DFT results

We ran rev-vdW-DF2 on Si3GeS4Se4 in P1 and found that its energy of mixing from SiSSe and GeSSe in the P21/c structure is 0.478 meV/atom.